Simulation summary

Task: estimate the TASK result for neutral Mn on the Sb site (4-fold site) in calcium manganese antimonide (CaMnSb₂) (P4/nmm, tetragonal) (32-atom cell) (remark: not the ground state).
Answer: spin polarization ratio near the Fermi energy -9.27 % and largest local spin magnetic moment μ_spin 4.440 μB

Task: estimate the DFT (LDA) result for neutral H in an interstitial position in magnesium zinc oxide (MgZn₅O₆) (P4̄m2, tetragonal) (48-atom cell, from the pure elements) (remark: doubtful: it includes the strain energy of another functional's geometry).
Answer: E_form 0.91 eV

Task: estimate the HSEsol result for an Ag dopant on a Ni site (site 3 of 5) in nickel zinc antimonide (Ni₁₂ZnSb₃) (P4/mmm, tetragonal) (8.33% Ag).
Answer: average DOS within approximately ±0.4 eV of the Fermi level 0.384 states/eV per atom

Q: What does DFT-PBEsol give for lithium metasilicate(110) surface (Cmc2₁, orthorhombic) (14.0 Å film)?
A: The surface energy σ is 0.99 J m⁻².

Task: estimate the HSEsol result for Sc2ZrCo3 (P4/mmm).
Answer: average DOS within approximately ±0.4 eV of the Fermi level 0.367 states/eV per atom, spin polarization ratio near the Fermi energy 18.66 % and largest local spin magnetic moment μ_spin 1.496 μB

Task: estimate the HISS result for calcium metavanadate(001) surface (C2/c, monoclinic) (5.6 Å film).
Answer: calculated Eg 5.27 eV

Q: What does DFT (r2SCAN) give for a Ba dopant on a Sr site in strontium tantalum oxide (SrTa₃O₆) (R3m, rhombohedral) (1 in 5)?
A: The average DOS within approximately ±0.4 eV of the Fermi level is 0.367 states/eV per atom.

Q: What does hybrid DFT (HSE06) give for the (112̄0) face of Ba-Mg-Ag-Zn compound BaMg₂Ag₄Zn (R3̄m, rhombohedral) (9.2 Å film)?
A: The vacuum work function is 3.34 eV.

Q: What does DFT (r2SCAN) give for Ir₂CaSiGe(100) surface (P4/nmm, tetragonal) (6.2 Å film)?
A: The vacuum work function is 4.14 eV.

Q: What does DFT-PBEsol give for the (0001) face of La-Pd-Al compound La₂Pd₆Al (R3̄m, rhombohedral) (11.6 Å film)?
A: The vacuum work function is 4.34 eV.

Q: What does DFT (LDA) give for the (100) face of Ta-Mn-Pt compound TaMnPt₂ (I4/mmm, tetragonal) (3.9 Å film) (remark: doubtful)?
A: The average DOS within approximately ±0.2 eV of the Fermi level is 1.058 states/eV per atom.

Task: estimate the DFT-PBEsol result for Y₂CF₂(112̄0) surface (P3̄m1, trigonal) (10.9 Å film).
Answer: ionization energy 3.10 eV